Relaxed structures from a DFT study of these cases:
- a (001) superlattice of anatase TiO2 and SnO2; 2 and 1 cation planes in turn, stress-free
- rutile SnO2; stress-free

They can include metastable forms, forms that only their symmetry keeps from distorting, and reference structures, such as a clean host or a free molecule. Many lattices were held, and may come from another functional. Learned potentials proposed many of the starting structures, and made any amorphous part.

A crystal, started in the anatase structure (SnTi2O6), relaxed in PBEsol with the lattice free:
{"group": "I4_1/amd", "origin": 2, "cell": {"a": 3.82, "c": 30.082}, "sites": [["O", "8e", 0, 0.25, 0.1053], ["O", "8e", 0, 0.25, 0.3036], ["O", "8e", 0, 0.25, 0.776], ["Sn", "4b", 0, 0.25, 0.375], ["Ti", "8e", 0, 0.25, 0.0387]]}

A crystal, started in the anatase structure (SnTi2O6), relaxed in r2SCAN+rVV10 with the lattice free:
{"group": "I4_1/amd", "origin": 2, "cell": {"a": 3.824, "c": 29.845}, "sites": [["O", "8e", 0, 0.25, 0.1061], ["O", "8e", 0, 0.25, 0.3035], ["O", "8e", 0, 0.25, 0.7764], ["Sn", "4b", 0, 0.25, 0.375], ["Ti", "8e", 0, 0.25, 0.0389]]}

A crystal, started in the anatase structure (SnTi2O6), relaxed in LDA with the lattice free:
{"group": "I4_1/amd", "origin": 2, "cell": {"a": 3.789, "c": 29.856}, "sites": [["O", "8e", 0, 0.25, 0.1054], ["O", "8e", 0, 0.25, 0.3035], ["O", "8e", 0, 0.25, 0.7761], ["Sn", "4b", 0, 0.25, 0.375], ["Ti", "8e", 0, 0.25, 0.0387]]}
